- CuInSe2, doped with 10^18 cm⁻³ Cd, grown at 600 °C with anion share 1 and copper share 1: VASP (PBEsol with hybrid band edges) log₁₀(p/cm⁻³) 17.22, dopant supersaturation -0.642 eV
- CuI with 15% CuBr, doped with 10^19.5 cm⁻³ Zn, grown at 350 °C with anion share 0.66: HSE (33% exact exchange) defect energies with mass action log₁₀(p/cm⁻³) 19.50
- 4H polytype of SiC containing 10^18.35 Al dopant atoms/cm³ after 1600 °C growth in a 10^−4 bar hydrogen ambient with anion share 1 followed by annealing at 1600 °C: HSE06 defect energies in mass action (remark: hydrogen from H2 or its compound with the anion, whichever gives it the lower chemical potential) log₁₀(p/cm⁻³) 17.30, base-10 logarithm of the compensating charge per cubic centimeter 12.67, log10 of the solid solubility limit in atoms/cm³ 19.47, dopant supersaturation -0.790 eV
- GaAs, doped with 10^16.4 cm⁻³ C, grown at 600 °C with anion share 0.2 and 10^−1 bar of hydrogen, annealed at 400 °C: VASP (PBEsol) log₁₀(p/cm⁻³) 16.61, log10 of the solid solubility limit in atoms/cm³ 12.30, dopant supersaturation 0.711 eV